Calculated properties

At the DFT (r2SCAN) level, BNb₁₁Si₁₁Ta (Imm2) shows a magnetic moment per atom of 0.0 μB per atom.
At the DFT (r2SCAN) level, BaS₃Sb₆Sc₆Sr₂Zr₆ (Immm) shows a shear modulus of 37 GPa and a Young's modulus E of 96 GPa.
At the DFT (r2SCAN) level, CaLaLiO₆Te (Pc) shows a bulk modulus K of 94 GPa.
According to DFT (r2SCAN), Ca₂HfO₄ (Pbam) has a density of 5.84 g/cc, a signed distance to the hull of all other phases (positive above) of 3 meV/atom and a cohesive energy E_c of 6.65 eV per atom.
At the r2SCAN+rVV10 level, ZnGa₂Se₄ (zinc selenogallate) (C2) shows an E_f of -0.7 eV per atom.
Experiment gives Cd (phase not stated) a mean surface energy of 0.67 J/m² (573 K). According to r2SCAN+rVV10, hcp cadmium metal (101̄3) (P6₃/mmc) has a surface formation energy of 0.8 J/m2.
According to DFT (r2SCAN), Al₄PtRu₃ (112) (Pmmm) has a surface formation energy of 2.3 J/m2.
According to r2SCAN, harmonic, calcite-type indium orthoborate (R3̄c) (element: O) has a lowest optical phonon frequency ω_opt(Γ) in r2SCAN (< 0 if imaginary) of 155 cm-1, a max. phonon frequency at q = 0 (r2SCAN, without NAC) of 1239 cm-1, a lowest cell-doubling phonon frequency (r2SCAN, negative if imaginary) of 91 cm-1, a r2SCAN most negative phonon frequency (0 if no imaginary modes) of 0 cm-1, a highest frequency in the r²SCAN phonon dispersion of 1389 cm-1 and a ⟨ω_ph⟩ (r2SCAN) of 524 cm-1.
According to hybrid DFT (HSE06), Ca₂F₅HOSr (P3m1) has a calculated E_g^dir of 7.75 eV.
According to DFT (r2SCAN), In₂KN₄V (P3₁21) has a volume of 15 Å³ per atom.
According to DFT (r2SCAN), AlGa₂InO₆ (C2/c) has a magnetic moment per atom of 0.0 μB per atom.
At the DFT (r2SCAN) level, Pt10Au3Zn3 (P4/mmm) shows an E_f of -0.3 eV per atom.